DFT results

rev-vdW-DF2 run on mitrofanovite Pt3Te4 [R-3m] finished: D(E) averaged from about 0.4 eV below to about 0.4 eV above E_F = 0.334 states/eV per atom
HSEsol run on monoclinic TaWMo2N4 (tantalum tungsten molybdenum nitride) [C2], neutral V_N defect (next to 3 Mo, 1 Ta and 2 W), 24-atom host supercell finished: D(E) averaged from about 0.4 eV below to about 0.4 eV above E_F = 0.300 states/eV per atom
mBEEF run on rhombohedral Co2MoSi3 (cobalt molybdenum silicide) [R3m], Ge_Si defect (site 1 of 3), 1/12 substitution (remark: doubtful: it includes the strain energy of another functional's geometry) finished: energy of substitution = 0.32 eV
PBEsol+DMFT run on tetragonal Ta-Nb-Mo-Mn compound TaNbMoMn [P4mm], Fe_Mn defect, 1/8 substitution finished: largest persistent d-electron local moment in the paramagnet = 0.448 μB, instantaneous d-shell moment (maximum over sites) = 1.924 μB
hybrid DFT (HSE06) run on monoclinic Al5P4Sb [C2/m] finished: D(E) averaged from about 0.4 eV below to about 0.4 eV above E_F = 0.183 states/eV per atom
DFT (r2SCAN) run on orthorhombic NbSiC2 [Pmn21], neutral V_Nb defect, 32-atom host supercell finished: average outward movement of the atoms coordinating the defect site = 0.173 Å, maximum change in position of a host atom = 0.279 Å
DFT (PBEsol) run on Mg4In3 [P63/m] finished: E_form = -0.08 eV per atom
TASK run on monoclinic HgSbTeI [Cm], (010) facet, t_film = 6.4 Å finished: ionization energy = 5.11 eV
SG4 run on monoclinic NiNb2S4Se2 [C2/m], 2D sheet, 2-layer slab finished: D(E) averaged from about 0.2 eV below to about 0.2 eV above E_F = 0.197 states/eV per atom
HSE03 run on Co2Pt2NiAl [P4mm], (110) surface, 3.8 Å film finished: E_vac − E_F = 4.80 eV
r2SCAN+D3(BJ)-ATM run on tetragonal Pt7AlGe2 (platinum aluminum germanide) [I4/mmm], (100) facet, t_film = 7.9 Å finished: E_vac − E_F = 5.15 eV
r2SCAN+SOC run on tetragonal Ta2Si (tantalum silicide) [I4/mcm] finished: D(E) averaged from about 0.2 eV below to about 0.2 eV above E_F = 0.403 states/eV per atom
r2SCAN+SOC run on tetragonal Mg-Cu-In compound MgCuIn4 [I4/mcm], Ag_Cu defect, 1/4 substitution (remark: doubtful) finished: D(E) averaged from about 0.4 eV below to about 0.4 eV above E_F = 0.283 states/eV per atom
DFT (LDA) run on tetragonal Mo-Pt compound MoPt8 [I4/mmm], (100) facet, t_film = 8.3 Å finished: E_vac − E_F = 5.59 eV
BEEF-vdW run on tetragonal ScHf2NbO8 (scandium hafnium niobium oxide) [I-4], neutral V_Hf defect (4-fold site), 24-atom host supercell finished: cell spin magnetic moment = 4 μB, maximum site-projected spin moment = 0.640 μB
DFT (PBEsol) run on rhombohedral ZnTiF6 (zinc titanium fluoride) [R-3], (11-20) facet, t_film = 13.3 Å finished: CBM depth below vacuum = 6.42 eV